| Formula | Space group | Case | Functional | Calculated band gap [eV] | experimental value |
|---|---|---|---|---|---|
| BaCu2S2 | I4/mmm | +3% biaxial strain in the (001) plane | HSEsol | 0.96 | unstrained BaCu2S2 (α, Pnma): band gap = 2.3 eV |
| SrCa | P4/mmm | - | r²SCAN | 0.00 | - |